Computed values

Pb6Se5 (space group C2/m) was studied in r²SCAN+rVV10 (remark: has imaginary modes), where its most imaginary phonon frequency equals -17 cm-1.